We ran r²SCAN+U on CoLaAsO6 (C2) and found that its mean Bader charge on lanthanum atoms is 2.32 e, its mean Bader charge on cobalt atoms is 1.70 e, its mean Bader charge on arsenic atoms is 2.88 e and its mean Bader charge on oxygen atoms is -1.15 e. When V2Ba2Te2O11 (P2_1/m) is calculated with r2SCAN, the mean Bader charge on barium atoms is 1.70 e, the mean Bader charge on vanadium atoms is 2.22 e, the mean Bader charge on tellurium atoms is 2.40 e and the mean Bader charge on oxygen atoms is -1.15 e. When SnCdEu (P6_3mc) is calculated with r2SCAN, the mean Bader charge on europium atoms is 1.24 e, the mean Bader charge on cadmium atoms is -0.29 e and the mean Bader charge on tin atoms is -0.95 e. When ReCs2ClF6 (C2/m) is calculated with r2SCAN, the mean Bader charge on cesium atoms is 0.92 e, the mean Bader charge on rhenium atoms is 2.91 e, the mean Bader charge on chlorine atoms is -0.85 e and the mean Bader charge on fluorine atoms is -0.65 e. When ZnAg8 (I4/mmm) is calculated with r2SCAN, the mean Bader charge on silver atoms is -0.04 e and the mean Bader charge on zinc atoms is 0.33 e. We ran r2SCAN on CrRh4 (I4/m) and found that its mean Bader charge on chromium atoms is 1.01 e and its mean Bader charge on rhodium atoms is -0.25 e. When TiMnSi2 (Pbam) is calculated with r2SCAN, the mean Bader charge on titanium atoms is 1.37 e, the mean Bader charge on manganese atoms is -0.13 e and the mean Bader charge on silicon atoms is -0.62 e. When BeGdCsF6 (P2_1/m) is calculated with r2SCAN, the mean Bader charge on cesium atoms is 0.93 e, the mean Bader charge on gadolinium atoms is 2.38 e, the mean Bader charge on beryllium atoms is 1.78 e and the mean Bader charge on fluorine atoms is -0.85 e. When RuTaSrAs2 (I-4m2) is calculated with r2SCAN, the mean Bader charge on strontium atoms is 1.45 e, the mean Bader charge on tantalum atoms is 1.35 e, the mean Bader charge on ruthenium atoms is -0.52 e and the mean Bader charge on arsenic atoms is -1.14 e. We ran r2SCAN on Ba3Bi2InO9 (P-3m1) and found that its mean Bader charge on barium atoms is 1.61 e, its mean Bader charge on bismuth atoms is 2.41 e, its mean Bader charge on indium atoms is 1.98 e and its mean Bader charge on oxygen atoms is -1.29 e. We ran r2SCAN on ordered YIn0.5Al0.5 (P4/mmm) and found that its mean Bader charge on yttrium atoms is 1.37 e, its mean Bader charge on indium atoms is -1.33 e and its mean Bader charge on aluminum atoms is -1.41 e. We ran r2SCAN on Ag4Sc3 (I4/mmm) and found that its mean Bader charge on scandium atoms is 1.33 e and its mean Bader charge on silver atoms is -0.97 e.